DFT results

Within DD-PBE0 on HSE06 geometries, a substitutional Zn atom (ZnSi) in Si (charge -1, spin 1/2, about Cs symmetry, nucleus: Si with 3 Si at 2.33 to 2.36 Å and 1 Zn at 2.36 Å, 3.87 Å from the atom with the most spin, mean of 2 alike) (remark: the isotropic part lacks core polarization) is found to have a Fermi-contact hyperfine coupling a for silicon-29 of -10.9 MHz and an anisotropic ²⁹Si hyperfine constant b (A∥ = a + 2b) of -4.74 MHz.
An In substitutional on Si (InSi) in 4H-SiC (P6₃mc, no. 186) (4H polytype, charge 0, spin 1/2, on the hexagonal site of Si, about C1 symmetry, nucleus: Si with 4 C at 1.85 to 1.89 Å, 1.85 Å from the atom with the most spin) was studied in HSE06 (remark: the isotropic part lacks core polarization), where its Fermi-contact hyperfine coupling a for silicon-29 equals 19.6 MHz and its anisotropic ²⁹Si hyperfine constant b (A∥ = a + 2b) equals 0.24 MHz.
A complex of an O antisite on the N site and a missing N atom (ON–VN) in sinoite (Si₂N₂O) (charge +1, spin 1/2, about C1 symmetry, nucleus: Si with 1 O at 1.63 Å and 1 N at 1.74 Å, 2.56 Å from the atom with the most spin) was studied in r2SCAN on HSE06 geometries (remark: this charge is never the stable one; the isotropic part lacks core polarization), where its Fermi-contact hyperfine coupling a for silicon-29 equals 16.8 MHz and its anisotropic ²⁹Si hyperfine constant b (A∥ = a + 2b) equals -27.0 MHz.
Within PBEsol on HSE06 geometries, a C substitutional on Si (CSi) in β-Si₃N₄ (charge +1, spin 1/2, about Cs symmetry, nucleus: Si with 4 N at 1.73 Å, 1.73 Å from the atom with the most spin) (remark: the isotropic part lacks core polarization) is found to have a Fermi-contact hyperfine coupling a for silicon-29 of 25.2 MHz and an anisotropic ²⁹Si hyperfine constant b (A∥ = a + 2b) of 0.64 MHz.
Within PBEsol on HSE06 geometries, an oxygen–silicon divacancy (VO–VSi) in alpha-quartz SiO₂ (charge -1, spin 1/2, about C1 symmetry, nucleus: Si with 4 O at 1.60 to 1.62 Å, 6.52 Å from the atom with the most spin) (remark: the isotropic part lacks core polarization) is found to have a Fermi-contact hyperfine coupling a for silicon-29 of -2.44 MHz and an anisotropic ²⁹Si hyperfine constant b (A∥ = a + 2b) of -0.52 MHz.